Calculated properties

With HSE06, we obtain for Al2SiO5/GaN(0001) interface with a nearby oxygen vacancy (0.8 Å into the amorphous Al2SiO5 from interface 1, the Ga face, (0001), of GaN against Al2SiO5, at a site bonded to 2 Al + 1 Ga) (remark: one site in one model; this method missed its lab check; includes rebonding) a vertical level above valence band of GaN (charge +1 to 0) of 3.74 eV, a relaxation energy after the vertical transition (charge +1 to 0) of 1.01 eV, a vertical level above valence band of GaN (charge 0 to +1) of 1.29 eV, a relaxation energy after the vertical transition (charge 0 to +1) of 1.44 eV and a mass-weighted displacement ΔQ between the charge states (+1/0) of 8.8 amu^½ Å.
Calculations on a Ga vacancy near the interface of SiO2 on GaN(1-100) (6.2 Å into the GaN from interface 2, at a site bonded to 4 N) with HSE06 (remark: one site in one model; this method missed its lab check) yield a vertical level above valence band of GaN (charge -2 to -3) of 3.06 eV, a relaxation energy after the vertical transition (charge -2 to -3) of 0.65 eV, a vertical level above valence band of GaN (charge -3 to -2) of 1.86 eV, a relaxation energy after the vertical transition (charge -3 to -2) of 0.55 eV and a mass-weighted displacement ΔQ between the charge states (-2/-3) of 1.8 amu^½ Å.
With HSE06, we obtain for an H interstitial near where pseudomorphic Al0.5Ga0.5N meets the (0001) face of GaN (2.7 Å into the GaN from interface 1, the Ga face, (0001), of GaN against Al0.5Ga0.5N, bonded to 1 N at charge +1, bonded to 3 Ga at charge -1) (remark: one site in one model; a metastable level; this method missed its lab check) a vertical level above valence band of GaN (charge 0 to -1) of 3.08 eV, a relaxation energy after the vertical transition (charge 0 to -1) of 1.06 eV, a vertical level above valence band of GaN (charge -1 to 0) of 1.14 eV, a relaxation energy after the vertical transition (charge -1 to 0) of 0.88 eV and a mass-weighted displacement ΔQ between the charge states (0/-1) of 2.2 amu^½ Å.